Relaxed structures from a DFT study of these cases:
- interstitial N in ZrSi2 (Cmcm)
- interstitial N next to a vacancy of Zr in ZrSi2 (Cmcm)
- off-center N on Si's site in ZrSi2 (Cmcm)
- interstitial N next to a vacancy of Si in ZrSi2 (Cmcm)

They can include metastable forms and reference structures, such as a clean host or a free molecule. Learned potentials proposed many of the starting structures, and made any amorphous part.

A periodic cell (NSi144Zr71), relaxed in r2SCAN:
216
Lattice="-11.0661 0 10.9963 -11.0661 0 -10.9963 0 -14.8708 10.9963" pbc="T T T"
Si -12.891 -0.719 -8.267
Si -9.205 -0.764 -8.23
Si -12.908 -3.709 -6.415
Si -9.212 -3.713 -6.411
Zr -11.061 -1.573 -6.409
Si -11.061 -8.203 -4.587
Zr -12.907 -5.857 -4.584
Zr -9.216 -5.86 -4.58
Si -11.06 -3.721 -4.582
Si -7.369 -3.719 -4.574
Si -16.602 -0.772 -4.581
Si -12.908 -0.772 -4.581
Si -9.211 -0.764 -4.578
Si -5.551 -0.691 -4.553
Si -11.065 -6.671 -2.751
Zr -14.755 -1.576 -2.752
Si -11.06 -11.129 -2.74
Si -12.907 -3.714 -2.75
Si -9.208 -3.705 -2.746
Si -5.529 -3.709 -2.738
Zr -11.063 -1.574 -2.747
Zr -7.373 -1.577 -2.731
Zr -11.075 -13.302 -0.899
Si -9.233 -11.156 -0.918
Si -14.755 -8.211 -0.925
Si -11.069 -8.217 -0.92
Si -7.379 -8.2 -0.917
Zr -16.598 -5.863 -0.918
Zr -12.911 -5.863 -0.918
Zr -9.225 -5.865 -0.917
Zr -5.534 -5.865 -0.911
Si -14.755 -3.725 -0.916
Si -11.066 -3.725 -0.915
Si -7.38 -3.73 -0.907
Si -3.689 -3.728 -0.906
Si -20.282 -0.777 -0.912
Si -16.599 -0.767 -0.919
Si -12.91 -0.767 -0.919
Si -9.228 -0.777 -0.912
Si -5.574 -0.813 -0.848
Si -1.803 -0.813 -0.848
Si -11.068 -11.158 0.906
Si -7.379 -11.145 0.915
Zr -12.923 -9.042 0.9
Zr -9.224 -9.01 0.914
Si -14.755 -6.684 0.915
Si -11.075 -6.682 0.914
Si -7.383 -6.663 0.917
Si -20.281 -3.721 0.92
Si -16.597 -3.717 0.918
Si -12.913 -3.717 0.918
Si -9.229 -3.721 0.92
Si -5.54 -3.715 0.923
Si -1.838 -3.715 0.923
Zr -18.438 -1.579 0.92
Zr -14.755 -1.577 0.914
Zr -11.072 -1.579 0.92
Zr -7.407 -1.589 0.932
Zr -3.689 -1.577 0.94
Zr -11.072 -13.311 2.74
Zr -7.376 -13.289 2.742
Si -12.918 -11.169 2.742
Si -9.236 -11.162 2.738
Si -5.538 -11.147 2.74
Si -18.433 -8.216 2.744
Si -14.755 -8.225 2.741
Si -11.077 -8.216 2.744
Si -7.385 -8.2 2.745
Si -3.689 -8.196 2.744
Zr -16.594 -5.864 2.749
Zr -12.915 -5.864 2.749
Si -3.689 -3.719 2.743
Si -16.593 -0.769 2.743
Si -12.916 -0.769 2.743
Si -5.552 -0.719 2.729
Zr -14.755 -13.309 2.761
Zr -20.278 -5.866 2.75
Zr -9.231 -5.866 2.75
Zr -5.538 -5.863 2.752
Zr -1.839 -5.863 2.752
Si -22.126 -3.728 2.757
Si -18.437 -3.725 2.757
Si -14.755 -3.716 2.761
Si -11.073 -3.725 2.757
Si -7.384 -3.728 2.757
Si -9.239 -0.764 2.766
Si -12.901 -14.111 4.586
Si -9.205 -14.086 4.591
Si -14.755 -11.152 4.571
Si -11.068 -11.157 4.573
Si -7.37 -11.147 4.591
Si -3.689 -11.122 4.569
Zr -16.598 -9.016 4.58
Zr -12.911 -9.016 4.58
Zr -9.226 -9.016 4.578
Zr -5.541 -8.989 4.568
Si -18.438 -6.674 4.58
Si -14.755 -6.68 4.577
Si -11.071 -6.674 4.58
Si -7.386 -6.664 4.581
Si -3.689 -6.66 4.581
Si -16.592 -3.711 4.591
Si -12.918 -3.711 4.591
Si -9.231 -3.713 4.585
Si -5.535 -3.709 4.582
Zr -18.43 -1.574 4.596
Zr -14.755 -1.56 4.607
Zr -11.08 -1.574 4.596
Zr -7.383 -1.573 4.587
Zr -3.689 -1.567 4.573
Zr -3.689 -13.27 6.321
Zr -18.458 -13.297 6.421
Zr -14.755 -13.298 6.412
Zr -11.052 -13.297 6.421
Zr -7.323 -13.291 6.445
Si -16.604 -11.161 6.414
Si -12.906 -11.161 6.414
Si -9.207 -11.161 6.418
Si -5.526 -11.139 6.399
Si -1.852 -11.139 6.399
Si -18.441 -8.203 6.412
Si -14.755 -8.204 6.414
Si -11.069 -8.203 6.412
Si -7.382 -8.203 6.409
Si -3.689 -8.204 6.406
Zr -16.596 -5.864 6.415
Zr -12.913 -5.864 6.415
Zr -9.228 -5.86 6.416
Zr -5.536 -5.857 6.412
Si -14.755 -3.711 6.43
Si -11.074 -3.719 6.422
Si -7.383 -3.721 6.415
Si -3.689 -3.72 6.408
Si -9.232 -0.764 6.418
Si -12.892 -0.691 6.444
Si -16.603 -14.105 8.244
Si -12.907 -14.105 8.244
Si -18.443 -11.147 8.246
Si -14.755 -11.149 8.243
Si -11.066 -11.147 8.246
Si -3.689 -11.084 8.212
Zr -20.283 -9.006 8.244
Zr -16.599 -9.01 8.246
Zr -12.911 -9.01 8.246
Zr -9.227 -9.006 8.244
Zr -5.533 -9 8.241
Zr -1.844 -9 8.241
Si -18.442 -6.666 8.247
Si -14.755 -6.665 8.248
Si -11.068 -6.666 8.247
Si -7.378 -6.671 8.246
Si -3.689 -6.667 8.242
Si -9.236 -3.705 8.25
Si -5.536 -3.714 8.247
Zr -7.38 -1.574 8.249
Si -9.191 -14.106 8.253
Si -7.383 -11.129 8.256
Si -12.915 -3.709 8.258
Zr -14.755 -1.567 8.279
Zr -11.07 -1.577 8.265
N -3.689 -14.105 8.456
Si -5.376 -13.882 8.46
Si -2.002 -13.882 8.46
Si -5.455 -11.25 10.026
Si -1.922 -11.25 10.026
Zr -18.455 -13.298 10.074
Zr -14.755 -13.294 10.078
Zr -11.055 -13.298 10.074
Zr -7.369 -13.302 10.097
Si -16.604 -11.157 10.077
Si -12.905 -11.157 10.077
Si -9.211 -11.156 10.078
Si -14.755 -8.2 10.08
Si -11.065 -8.2 10.079
Si -7.375 -8.217 10.077
Zr -12.909 -5.865 10.085
Zr -9.218 -5.865 10.08
Si -11.063 -3.73 10.089
Si -7.378 -3.725 10.081
Si -5.411 -14.05 11.837
Si -1.966 -14.05 11.837
Si -20.287 -14.12 11.921
Si -16.603 -14.105 11.905
Si -12.907 -14.105 11.905
Si -9.222 -14.12 11.921
Si -7.375 -11.158 11.902
Si -3.689 -11.235 11.85
Si -14.755 -11.141 11.91
Si -11.064 -11.145 11.911
Zr -16.602 -9.004 11.908
Zr -12.907 -9.004 11.908
Zr -9.219 -9.01 11.91
Zr -5.52 -9.042 11.896
Si -14.755 -6.661 11.913
Si -11.06 -6.663 11.913
Si -7.369 -6.682 11.91
Zr -11.036 -1.589 11.928
Zr -14.755 -13.286 13.73
Zr -11.067 -13.289 13.738
Zr -7.371 -13.311 13.736
Si -9.208 -11.162 13.735
Si -5.525 -11.169 13.739
Si -12.905 -11.147 13.737
Si -11.058 -8.2 13.742
Si -16.605 -14.102 15.556
Si -12.905 -14.102 15.556
Si -9.239 -14.086 15.587
Si -5.543 -14.111 15.583
Si -7.376 -11.157 15.569
Si -11.073 -11.147 15.587
Zr -12.903 -8.989 15.564
Zr -9.218 -9.016 15.575
Si -11.058 -6.664 15.577
Zr -11.12 -13.291 17.441
Si -9.236 -11.161 17.414
Si -9.253 -14.106 19.249

A periodic cell (NSi144Zr71), relaxed in r2SCAN:
216
Lattice="-11.0661 0 10.9963 -11.0661 0 -10.9963 0 -14.8708 10.9963" pbc="T T T"
Si -12.902 -0.704 -8.285
Si -9.22 -0.774 -8.242
Si -9.222 -3.708 -6.413
Zr -11.071 -1.571 -6.418
Si -11.073 -8.209 -4.576
Zr -12.915 -5.864 -4.579
Zr -9.226 -5.863 -4.58
Si -11.066 -3.722 -4.583
Si -16.599 -0.767 -4.585
Si -12.91 -0.767 -4.585
Si -9.218 -0.77 -4.586
Si -5.518 -0.644 -4.485
Zr -14.755 -1.575 -2.754
Si -11.07 -6.673 -2.745
Si -16.599 -3.715 -2.748
Si -12.91 -3.715 -2.748
Si -9.217 -3.709 -2.749
Si -5.543 -3.724 -2.742
Zr -11.068 -1.576 -2.749
Zr -7.4 -1.603 -2.74
Zr -11.084 -13.294 -0.921
Si -9.229 -11.158 -0.916
Si -14.755 -8.218 -0.9
Si -11.068 -8.211 -0.911
Si -7.38 -8.199 -0.917
Zr -16.596 -5.867 -0.913
Zr -12.913 -5.867 -0.913
Zr -9.225 -5.864 -0.913
Zr -5.534 -5.871 -0.913
Si -14.755 -3.724 -0.916
Si -11.065 -3.725 -0.918
Si -7.373 -3.731 -0.913
Si -20.284 -0.778 -0.916
Si -16.599 -0.767 -0.921
Si -12.91 -0.767 -0.921
Si -9.225 -0.778 -0.916
Si -5.489 -0.685 -0.942
Si -1.889 -0.685 -0.942
Si -12.866 -11.16 -0.839
Si -11.053 -11.141 0.924
Si -7.379 -11.146 0.912
Zr -12.905 -9.006 0.936
Zr -9.217 -9.006 0.919
Si -14.755 -6.676 0.928
Si -11.066 -6.67 0.921
Si -7.378 -6.663 0.918
Si -20.292 -3.709 0.921
Si -16.6 -3.716 0.92
Si -12.91 -3.716 0.92
Si -9.218 -3.709 0.921
Si -5.535 -3.71 0.909
Zr -18.443 -1.577 0.918
Zr -14.755 -1.575 0.916
Zr -11.066 -1.577 0.918
Zr -7.379 -1.571 0.899
Zr -3.689 -1.574 0.925
Zr -11.074 -13.303 2.738
Zr -7.383 -13.298 2.739
Si -7.377 -8.199 2.749
Si -3.689 -8.199 2.743
Si -7.375 -3.716 2.746
Si -3.689 -3.715 2.737
Si -0.002 -3.716 2.746
Si -16.6 -0.79 2.741
Si -12.909 -0.79 2.741
Si -5.541 -0.704 2.712
Zr -14.755 -13.285 2.759
Si -16.598 -11.153 2.761
Si -12.911 -11.153 2.761
Si -9.221 -11.159 2.752
Si -18.449 -8.202 2.756
Si -14.755 -8.215 2.759
Si -11.06 -8.202 2.756
Zr -20.289 -5.858 2.752
Zr -16.6 -5.859 2.754
Zr -12.91 -5.859 2.754
Zr -9.22 -5.858 2.752
Zr -5.534 -5.86 2.751
Zr -1.844 -5.86 2.751
Si -18.444 -3.72 2.755
Si -14.755 -3.715 2.761
Si -11.065 -3.72 2.755
Si -9.224 -0.774 2.755
Si -12.904 -14.104 4.581
Si -9.211 -14.093 4.587
Si -11.068 -11.152 4.578
Si -7.369 -11.158 4.59
Si -14.755 -11.14 4.577
Zr -16.605 -9.007 4.591
Zr -12.905 -9.007 4.591
Zr -9.214 -9.015 4.587
Zr -5.533 -9.003 4.572
Si -18.448 -6.665 4.585
Si -14.755 -6.668 4.583
Si -11.062 -6.665 4.585
Si -7.374 -6.669 4.585
Si -3.689 -6.673 4.583
Si -16.597 -3.707 4.595
Si -12.912 -3.707 4.595
Si -9.221 -3.708 4.584
Si -5.53 -3.708 4.577
Si -1.848 -3.708 4.577
Zr -18.434 -1.572 4.595
Zr -14.755 -1.558 4.614
Zr -11.075 -1.572 4.595
Zr -7.372 -1.571 4.579
Zr -3.689 -1.563 4.566
Zr -3.689 -13.299 6.216
Zr -18.456 -13.299 6.419
Zr -14.755 -13.295 6.41
Zr -11.053 -13.299 6.419
Zr -7.327 -13.294 6.449
Si -16.605 -11.158 6.418
Si -12.905 -11.158 6.418
Si -9.208 -11.165 6.419
Si -5.525 -11.145 6.383
Si -18.449 -8.202 6.416
Si -14.755 -8.201 6.417
Si -11.061 -8.202 6.416
Si -7.37 -8.209 6.42
Si -3.689 -8.213 6.418
Zr -16.601 -5.869 6.414
Zr -12.908 -5.869 6.414
Zr -9.217 -5.863 6.416
Zr -5.529 -5.864 6.418
Si -18.439 -3.723 6.416
Si -14.755 -3.725 6.424
Si -11.071 -3.723 6.416
Si -7.377 -3.722 6.413
Si -3.689 -3.719 6.408
Si -9.226 -0.77 6.41
Si -12.925 -0.644 6.511
Si -16.602 -14.103 8.243
Si -12.907 -14.103 8.243
Si -9.191 -14.116 8.249
Si -18.443 -11.147 8.246
Si -14.755 -11.148 8.243
Si -11.067 -11.147 8.246
Zr -20.284 -9.007 8.248
Zr -16.6 -9.008 8.247
Zr -12.91 -9.008 8.247
Zr -9.225 -9.007 8.248
Si -18.447 -6.665 8.248
Si -14.755 -6.663 8.248
Si -11.062 -6.665 8.248
Si -9.226 -3.709 8.247
Zr -14.755 -1.611 8.243
Zr -7.375 -1.576 8.248
Si -22.113 -11.146 8.254
Si -7.396 -11.146 8.254
Zr -5.526 -9.056 8.264
Zr -1.851 -9.056 8.264
Si -7.373 -6.673 8.251
Si -3.689 -6.685 8.254
Si -12.901 -3.724 8.255
Zr -11.044 -1.603 8.257
Si -5.227 -13.881 8.419
Si -2.151 -13.881 8.419
Si -3.689 -11.159 8.387
N -3.689 -12.931 8.483
Zr -18.457 -13.299 10.074
Zr -14.755 -13.298 10.078
Zr -11.052 -13.299 10.074
Zr -7.359 -13.294 10.076
Si -16.603 -11.158 10.075
Si -12.907 -11.158 10.075
Si -9.214 -11.158 10.08
Si -14.755 -8.198 10.079
Si -11.064 -8.199 10.08
Si -7.375 -8.211 10.085
Zr -12.909 -5.871 10.083
Zr -9.218 -5.864 10.084
Si -14.755 -3.731 10.084
Si -11.07 -3.731 10.083
Si -7.379 -3.725 10.079
Si -5.577 -11.16 10.157
Si -5.405 -14.005 11.837
Si -1.973 -14.005 11.837
Si -3.689 -11.225 11.822
Si -20.302 -14.119 11.91
Si -16.606 -14.109 11.905
Si -12.903 -14.109 11.905
Si -9.207 -14.119 11.91
Si -14.755 -11.142 11.899
Si -11.064 -11.146 11.908
Si -7.391 -11.141 11.92
Zr -16.601 -9.006 11.906
Zr -12.909 -9.006 11.906
Zr -9.226 -9.006 11.915
Zr -5.539 -9.006 11.932
Si -14.755 -6.661 11.914
Si -11.065 -6.663 11.914
Si -7.378 -6.67 11.918
Si -12.909 -3.71 11.906
Zr -11.065 -1.571 11.896
Zr -14.755 -13.291 13.719
Zr -11.06 -13.298 13.735
Zr -7.369 -13.303 13.734
Si -16.604 -11.155 13.725
Si -12.905 -11.155 13.725
Si -9.222 -11.159 13.749
Si -11.066 -8.199 13.745
Si -16.623 -14.131 15.548
Si -12.887 -14.131 15.548
Si -14.755 -11.121 15.53
Si -9.232 -14.093 15.583
Si -5.539 -14.104 15.578
Si -11.074 -11.158 15.587
Si -7.376 -11.152 15.574
Zr -12.911 -9.003 15.569
Zr -9.229 -9.015 15.583
Si -11.069 -6.669 15.582
Zr -11.117 -13.294 17.445
Si -9.236 -11.165 17.415
Si -12.919 -11.145 17.38
Si -9.252 -14.116 19.245

A periodic cell (NSi143Zr72), relaxed in r2SCAN:
216
Lattice="-11.0661 0 10.9963 -11.0661 0 -10.9963 0 -14.8708 10.9963" pbc="T T T"
Si -9.225 -0.765 -8.251
Si -12.91 -0.778 -8.227
Si -12.91 -3.713 -6.411
Si -9.215 -3.709 -6.411
Zr -11.063 -1.574 -6.407
Si -11.062 -8.194 -4.587
Zr -12.91 -5.856 -4.581
Zr -9.216 -5.857 -4.581
Si -11.063 -3.721 -4.578
Si -16.606 -0.766 -4.581
Si -12.91 -0.77 -4.577
Si -9.215 -0.766 -4.581
Si -5.514 -0.767 -4.577
Si -11.062 -6.656 -2.75
Si -16.605 -3.71 -2.745
Si -12.91 -3.71 -2.747
Si -9.216 -3.71 -2.745
Si -5.53 -3.721 -2.738
Zr -14.759 -1.573 -2.747
Zr -11.062 -1.573 -2.747
Zr -7.372 -1.573 -2.746
Zr -11.119 -13.302 -0.967
Si -1.844 -0.726 -0.956
Si -9.241 -11.17 -0.922
Si -14.757 -8.195 -0.916
Si -11.064 -8.195 -0.916
Si -7.383 -8.207 -0.917
Zr -16.599 -5.857 -0.914
Zr -12.91 -5.854 -0.915
Zr -9.222 -5.857 -0.914
Zr -5.539 -5.872 -0.908
Si -14.756 -3.719 -0.914
Si -11.065 -3.719 -0.914
Si -7.374 -3.721 -0.914
Si -20.293 -0.773 -0.91
Si -16.604 -0.764 -0.916
Si -12.91 -0.766 -0.917
Si -9.216 -0.764 -0.916
Si -5.528 -0.773 -0.91
Si -11.07 -11.165 0.894
Si -7.385 -11.155 0.91
Zr -12.91 -9.01 0.912
Zr -9.227 -9.016 0.914
Si -14.753 -6.665 0.918
Si -11.068 -6.665 0.918
Si -7.384 -6.672 0.918
Si -20.285 -3.714 0.919
Si -16.598 -3.709 0.921
Si -12.91 -3.709 0.921
Si -9.222 -3.709 0.921
Si -5.536 -3.714 0.919
Si -1.844 -3.723 0.923
Zr -18.441 -1.57 0.924
Zr -14.756 -1.572 0.915
Zr -11.064 -1.572 0.915
Zr -7.38 -1.57 0.924
Zr -3.675 -1.583 0.924
Zr -14.744 -13.304 2.731
Zr -11.076 -13.304 2.731
Zr -7.378 -13.302 2.747
Si -12.91 -11.163 2.738
Si -9.227 -11.164 2.744
Si -5.538 -11.156 2.745
Si -18.436 -8.205 2.748
Si -14.752 -8.203 2.746
Si -11.069 -8.203 2.746
Si -7.385 -8.205 2.748
Si -3.697 -8.2 2.745
Si -12.91 -0.783 2.733
Si -5.53 -0.765 2.746
Zr -20.281 -5.859 2.752
Zr -16.594 -5.857 2.752
Zr -12.91 -5.854 2.751
Zr -9.226 -5.857 2.752
Zr -5.54 -5.859 2.752
Zr -1.844 -5.864 2.755
Si -18.439 -3.718 2.755
Si -14.751 -3.713 2.764
Si -11.07 -3.713 2.764
Si -7.382 -3.718 2.755
Si -3.69 -3.725 2.754
Si 0.001 -3.725 2.754
Si -16.585 -0.762 2.764
Si -9.236 -0.762 2.764
Si -12.91 -14.111 4.584
Si -9.22 -14.103 4.578
Si -14.753 -11.155 4.573
Si -11.068 -11.155 4.573
Si -7.378 -11.152 4.578
Si -3.685 -11.134 4.575
Zr -16.595 -9.015 4.578
Zr -12.91 -9.015 4.578
Zr -9.226 -9.015 4.578
Zr -5.539 -9.007 4.575
Si -18.438 -6.668 4.582
Si -14.753 -6.671 4.582
Si -11.067 -6.671 4.582
Si -7.383 -6.668 4.582
Si -3.696 -6.658 4.58
Si -16.589 -3.707 4.587
Si -12.91 -3.706 4.603
Si -9.232 -3.707 4.587
Si -5.54 -3.709 4.585
Zr -18.436 -1.566 4.585
Zr -14.738 -1.558 4.612
Zr -11.083 -1.558 4.612
Zr -7.384 -1.566 4.585
Zr -3.692 -1.574 4.589
Zr -18.457 -13.296 6.415
Zr -14.758 -13.299 6.411
Zr -11.063 -13.299 6.411
Zr -7.364 -13.296 6.415
Zr -3.565 -13.262 6.443
Si -16.606 -11.161 6.411
Si -12.91 -11.161 6.41
Si -9.215 -11.161 6.411
Si -5.521 -11.157 6.413
Si -1.844 -11.065 6.391
Si -18.442 -8.205 6.413
Si -14.755 -8.206 6.414
Si -11.066 -8.206 6.414
Si -7.379 -8.205 6.413
Si -3.693 -8.194 6.41
Zr -16.598 -5.864 6.415
Zr -12.91 -5.877 6.416
Zr -9.223 -5.864 6.415
Zr -5.538 -5.857 6.415
Si -18.436 -3.719 6.418
Si -14.747 -3.728 6.429
Si -11.074 -3.728 6.429
Si -7.385 -3.719 6.418
Si -3.692 -3.721 6.418
Si -9.24 -0.767 6.42
Si -12.91 -0.631 6.596
Si -16.608 -14.102 8.245
Si -12.91 -14.102 8.245
Si -9.212 -14.102 8.245
Si -5.485 -14.103 8.243
Si -14.757 -11.151 8.242
Si -11.064 -11.151 8.242
Si -18.45 -11.147 8.242
Si -7.371 -11.147 8.242
Si -3.666 -11.12 8.243
Si -0.023 -11.12 8.243
Zr -20.29 -9.01 8.243
Zr -16.6 -9.013 8.245
Zr -12.91 -9.013 8.245
Zr -9.221 -9.013 8.245
Zr -5.531 -9.01 8.243
Zr -1.844 -8.961 8.248
Si -18.443 -6.669 8.248
Si -7.378 -6.669 8.248
Si -3.693 -6.656 8.247
Si -14.757 -6.67 8.251
Si -11.063 -6.67 8.251
Si -12.91 -3.739 8.259
Si -9.225 -3.721 8.259
Zr -14.778 -1.637 8.279
Zr -11.043 -1.637 8.279
Zr -7.383 -1.573 8.25
Zr -3.635 -13.302 10.029
Zr -18.462 -13.298 10.071
Zr -14.758 -13.297 10.074
Zr -11.063 -13.297 10.074
Zr -7.359 -13.298 10.071
Si -16.606 -11.161 10.076
Si -12.91 -11.159 10.077
Si -9.215 -11.161 10.076
Si -5.514 -11.17 10.075
Si -1.844 -11.151 10.051
Si -14.758 -8.207 10.081
Si -11.063 -8.207 10.081
Si -7.372 -8.207 10.079
Zr -12.91 -5.879 10.089
Zr -9.216 -5.872 10.088
Si -14.753 -3.737 10.09
Si -11.067 -3.737 10.09
Si -7.381 -3.721 10.083
Si -1.844 -14.166 11.888
Si -20.308 -14.095 11.898
Si -16.601 -14.102 11.913
Si -12.91 -14.103 11.904
Si -9.219 -14.102 11.913
Si -5.513 -14.095 11.898
Si -7.37 -11.155 11.906
Si -3.685 -11.165 11.891
Si -14.758 -11.148 11.908
Si -11.063 -11.148 11.908
Zr -16.606 -9.014 11.909
Zr -12.91 -9.01 11.909
Zr -9.215 -9.014 11.909
Zr -5.527 -9.016 11.91
Si -14.759 -6.666 11.915
Si -11.062 -6.666 11.915
Si -7.371 -6.672 11.914
Zr -11.08 -1.583 11.921
Zr -14.753 -13.294 13.739
Zr -11.068 -13.294 13.739
Zr -7.377 -13.302 13.743
Si -12.91 -11.151 13.743
Si -9.217 -11.156 13.742
Si -5.528 -11.164 13.741
Si -11.058 -8.2 13.741
Si -12.91 -14.172 15.537
Si -16.575 -14.091 15.594
Si -9.246 -14.091 15.594
Si -5.534 -14.103 15.575
Si -7.377 -11.152 15.575
Si -11.069 -11.134 15.572
Zr -12.91 -8.98 15.562
Zr -9.216 -9.007 15.572
Si -11.059 -6.658 15.576
Zr -11.19 -13.262 17.439
Si -9.234 -11.157 17.409
N -12.91 -13.989 18.576
Si -9.27 -14.103 19.24

A periodic cell (NSi143Zr72), relaxed in r2SCAN:
216
Lattice="-11.0661 0 10.9963 -11.0661 0 -10.9963 0 -14.8708 10.9963" pbc="T T T"
Si -9.22 -0.753 -8.254
Si -12.911 -0.767 -8.248
Si -12.908 -3.716 -6.413
Si -9.221 -3.713 -6.419
Zr -11.067 -1.573 -6.419
Si -11.046 -8.199 -4.585
Zr -12.904 -5.86 -4.582
Zr -9.218 -5.86 -4.584
Si -14.752 -3.721 -4.579
Si -11.064 -3.723 -4.584
Si -16.601 -0.761 -4.582
Si -12.915 -0.763 -4.588
Si -9.227 -0.772 -4.589
Si -5.536 -0.771 -4.584
Si -5.537 -3.716 -2.752
Zr -14.758 -1.571 -2.751
Zr -11.073 -1.576 -2.753
Zr -7.387 -1.585 -2.754
Si -11.059 -6.686 -2.736
Si -16.598 -3.713 -2.746
Si -12.912 -3.715 -2.748
Si -9.228 -3.719 -2.75
Zr -11.068 -13.245 -0.916
Si -9.236 -11.133 -0.916
Si -11.066 -8.262 -0.916
Si -14.718 -8.225 -0.916
Si -7.357 -8.187 -0.916
Zr -16.595 -5.858 -0.916
Zr -12.904 -5.854 -0.916
Zr -9.212 -5.855 -0.916
Zr -5.522 -5.856 -0.916
Si -14.755 -3.72 -0.916
Si -11.064 -3.723 -0.916
Si -7.38 -3.725 -0.916
Si -16.602 -0.756 -0.916
Si -12.915 -0.769 -0.916
Si -9.234 -0.781 -0.916
Si -5.561 -0.797 -0.916
Si -1.836 -0.773 -0.916
Si -20.297 -0.734 -0.916
Si -11.004 -11.12 0.946
Si -7.357 -11.138 0.926
Zr -12.877 -8.966 0.945
Zr -9.186 -8.987 0.922
Si -14.747 -6.68 0.909
Si -11.059 -6.686 0.903
Si -7.366 -6.66 0.922
Si -20.283 -3.714 0.913
Si -16.598 -3.713 0.913
Si -12.912 -3.715 0.915
Si -9.228 -3.719 0.917
Si -5.537 -3.716 0.919
Si -1.842 -3.712 0.915
Zr -18.447 -1.567 0.914
Zr -14.758 -1.571 0.918
Zr -11.073 -1.576 0.92
Zr -7.387 -1.585 0.922
Zr -3.692 -1.579 0.918
Zr -14.757 -13.289 2.719
Si -12.925 -11.16 2.664
Si -9.238 -11.149 2.728
Si -18.434 -8.216 2.74
Si -14.747 -8.21 2.737
Zr -20.284 -5.863 2.745
Zr -16.594 -5.863 2.743
Zr -12.904 -5.86 2.749
Zr -1.84 -5.861 2.75
Si -18.441 -3.722 2.744
Si -14.752 -3.721 2.746
Si -3.687 -3.72 2.747
Si -16.601 -0.761 2.749
Zr -11.067 -13.294 2.756
Zr -7.374 -13.291 2.752
Si -5.534 -11.151 2.753
Si -11.046 -8.199 2.752
Si -7.363 -8.197 2.756
Si -3.678 -8.204 2.757
Zr -9.218 -5.86 2.751
Zr -5.526 -5.86 2.755
Si -11.064 -3.723 2.752
Si -7.375 -3.724 2.756
Si -12.915 -0.763 2.755
Si -9.227 -0.772 2.756
Si -5.536 -0.771 2.751
Si -14.746 -11.146 4.543
Si -12.922 -14.097 4.571
Si -9.226 -14.1 4.579
Si -11.059 -11.148 4.582
Si -7.355 -11.147 4.607
Si -3.68 -11.146 4.621
Zr -16.593 -9.005 4.576
Zr -12.904 -9.013 4.564
Zr -9.212 -9.007 4.59
Zr -5.527 -9.005 4.587
Si -18.439 -6.67 4.572
Si -14.749 -6.673 4.574
Si -11.06 -6.664 4.584
Si -7.373 -6.67 4.592
Si -3.683 -6.673 4.589
Si -16.599 -3.713 4.576
Si -12.908 -3.716 4.58
Si -9.221 -3.713 4.586
Si -5.533 -3.713 4.587
Zr -18.445 -1.575 4.577
Zr -14.757 -1.574 4.582
Zr -11.067 -1.573 4.587
Zr -7.379 -1.575 4.586
Zr -3.691 -1.574 4.581
Zr -18.441 -13.291 6.412
Zr -14.757 -13.29 6.404
Zr -11.072 -13.301 6.413
Zr -7.389 -13.308 6.415
Zr -3.691 -13.289 6.444
Si -16.6 -11.151 6.411
Si -12.912 -11.158 6.402
Si -9.238 -11.162 6.403
Si -5.558 -11.165 6.416
Si -20.304 -11.149 6.436
Si -18.429 -8.197 6.408
Si -14.744 -8.204 6.407
Si -11.064 -8.205 6.411
Si -7.368 -8.216 6.424
Si -3.681 -8.21 6.426
Zr -16.592 -5.86 6.408
Zr -12.906 -5.861 6.414
Zr -9.218 -5.863 6.419
Zr -5.528 -5.863 6.42
Si -18.441 -3.724 6.408
Si -14.754 -3.72 6.416
Si -11.063 -3.722 6.416
Si -7.375 -3.722 6.42
Si -12.911 -0.767 6.415
Si -9.22 -0.753 6.422
Si -1.859 -11.16 6.5
Si -16.601 -14.096 8.245
Si -12.919 -14.104 8.244
Si -9.239 -14.117 8.245
Si -5.553 -14.123 8.249
Si -11.072 -11.152 8.245
Si -7.391 -11.159 8.249
Si -22.07 -11.12 8.218
Si -18.423 -11.138 8.238
Si -14.751 -11.145 8.243
Zr -20.252 -8.987 8.242
Zr -16.585 -9 8.243
Zr -12.907 -9.009 8.243
Zr -9.225 -9.012 8.246
Zr -1.811 -8.966 8.218
Si -18.432 -6.66 8.241
Si -14.748 -6.667 8.244
Si -11.064 -6.67 8.247
Si -12.908 -3.712 8.248
Zr -14.758 -1.579 8.245
Zr -11.063 -1.576 8.246
Zr -5.522 -9.039 8.264
Si -7.37 -6.683 8.252
Si -3.68 -6.68 8.255
Si -9.216 -3.714 8.251
Zr -7.381 -1.567 8.25
Si -3.536 -11.135 8.506
Zr -3.724 -13.377 10.08
Zr -18.445 -13.279 10.08
Zr -14.757 -13.292 10.08
Zr -11.078 -13.302 10.08
Zr -7.413 -13.321 10.08
N -2.628 -11.425 10.08
Si -12.911 -11.157 10.08
Si -9.243 -11.164 10.08
Si -5.647 -11.189 10.08
Si -16.591 -11.148 10.08
Si -14.745 -8.198 10.08
Si -11.066 -8.203 10.08
Si -7.367 -8.222 10.08
Zr -12.905 -5.859 10.08
Zr -9.217 -5.865 10.08
Si -14.75 -3.721 10.08
Si -11.06 -3.722 10.08
Si -7.376 -3.722 10.08
Si -3.536 -11.135 11.654
Si -20.3 -14.075 11.907
Si -16.601 -14.096 11.915
Si -12.919 -14.104 11.916
Si -9.239 -14.117 11.915
Si -5.553 -14.123 11.911
Si -1.837 -14.113 11.911
Si -11.072 -11.152 11.915
Si -7.391 -11.159 11.911
Si -14.751 -11.145 11.917
Zr -16.585 -9 11.917
Zr -12.907 -9.009 11.917
Zr -9.225 -9.012 11.914
Zr -5.522 -9.039 11.896
Si -14.748 -6.667 11.916
Si -11.064 -6.67 11.913
Si -7.37 -6.683 11.908
Zr -11.063 -1.576 11.914
Zr -11.072 -13.301 13.747
Zr -7.389 -13.308 13.745
Si -5.558 -11.165 13.744
Si -11.064 -8.205 13.749
Si -11.063 -3.722 13.743
Zr -14.757 -13.29 13.756
Si -12.912 -11.158 13.757
Si -9.238 -11.162 13.757
Si -16.598 -14.097 15.585
Si -12.922 -14.097 15.589
Si -9.226 -14.1 15.581
Si -5.532 -14.097 15.571
Si -11.059 -11.148 15.578
Si -7.355 -11.147 15.553
Zr -12.904 -9.013 15.596
Zr -9.212 -9.007 15.57
Si -11.06 -6.664 15.576
Zr -11.067 -13.294 17.404
Si -12.903 -14.113 19.245
Si -9.234 -14.075 19.249
